interstitial hydrogen near the interface between SiO$_2$ and Si(111), 2.0 Å into the amorphous SiO2 from interface 1, bonded to 1 O at charge +1, bonded to 1 Si at charge -1
functional: HSE06
remark: one site in one model; its rebonding leaves an atom further out short of a bond; the defect moves or rebonds away from this site; its depth differs with its charge; this method missed its lab check; includes rebonding
defect level for the vertical transition from charge -1 to 0, measured from the silicon valence band edge: 0.34 eV
Franck-Condon shift in the final state of the -1 → 0 charge transition: 0.63 eV
offset ΔQ of the potential energy minima in the configuration coordinate diagram, 0/-1: 5.0 amu^½ Å